{"formula": "HfZr2S2Te2Se2", "sg": "Cm", "xc": "MACE-MPA-0 (machine-learned potential)", "remark": "doubtful: it includes the strain energy of another functional's geometry", "energy of mixing from HfZr2S2Se4 and HfZr2S2Te4 in the Cm structure [meV/atom]": 0.744}